At the GGA-PBEsol level, VTi₂HfSi₄ in Pmmm, no. 47 shows a calculated bandgap of 0.00 eV.
According to GGA-PBE, Co₃Sr₂BaO₆ in C2, no. 5 has a magnetization M of 0.75 μB/atom.
According to revPBE+D3(BJ), the (100) surface of InBAlAs3 in Imm2 (5.7 Å film) has an electron work function of 4.53 eV.
According to GGA-PBE, a (110)-oriented surface of NaRbHI in P4mm, no. 99 (slab thickness = 12.3 Å) has an E_surf of 0.07 J m-2.